DFT results

reaction Cu(P(CH3)3)(acac)* → Cu(CH3C(O)CHC(CH2)O)(P(CH3)3)* + H* on Al-terminated θ-CuAl2(001) precovered with 21.9 Cu per nm², 1.83 nm² cell, acac: acetylacetonate | harmonic transition-state theory on optB88-vdW//rev-vdW-DF2 (remark: the same calculation in rev-vdW-DF2 missed its lab check on clean surfaces' barriers; the surface itself rearranges; a bond is so stretched that an adsorbate may be little more than its pieces; the layer rearranges into a lower form than its reference; an adsorbed state may be short-lived; it may split as it lands; counts from the reactant's rearranged layer; the top may be too high, as its layer is in a higher form than the reactant's; the layer is metastable; may be too fast, as any rise to the separated fragments isn't counted) | base-10 logarithm of the forward reaction rate constant in s⁻¹ at 200 °C 1.7 | base-10 logarithm of the forward reaction rate constant in s⁻¹ at 300 °C 3.4 | base-10 logarithm of the forward reaction rate constant in s⁻¹ at 400 °C 4.6
the reaction SiCl* → Cl* + Si* on Co/Si-terminated CoSi2(110) | harmonic transition-state theory on rev-vdW-DF2 (remark: this method missed its lab check on barriers) | base-10 logarithm of the forward reaction rate constant in s⁻¹ at 200 °C 2.8 | base-10 logarithm of the forward reaction rate constant in s⁻¹ at 300 °C 4.5 | base-10 logarithm of the forward reaction rate constant in s⁻¹ at 400 °C 5.8 | log10 k_b (s⁻¹ per site, unit coverages) at 300 °C 8.6